Calculated properties

The Nb-O pair (Nb_Hf–O_i) in monoclinic HfO2 (charge -2, spin 1/2, about C1 symmetry, nucleus: Nb with 8 O at 2.03 to 2.37 Å, part of the defect and with the most spin) was studied in HSE (remark: transition-metal guests' couplings missed their lab check; much of the isotropic part may be the PAW potential's error; the PAW potential put a test molecule's isotropic part far off; the orbital term is left out, and may be large), where its isotropic ⁹³Nb hyperfine coupling a equals -251 MHz.